* SiO₂(101) (α-cristobalite, single SiOH: 4.9 nm⁻²), surface O atom (bonded to Si, and to W of the adsorbate; 0.4 Å below the adsorbate-free surface's top heavy atom) beside the adsorbed product of the step O-H* + W(NtBu)2(NMe2)2 → O-W(NtBu)2(NMe2)* + HNMe2, surface coverage 0.61 nm⁻²: r2SCAN on r2SCAN+rVV10 geometries (remark: the product may have lower forms) Bader charge on O in the ground state -1.44 e, Bader charge on O in the core-hole state, including the charge of the hole -0.84 e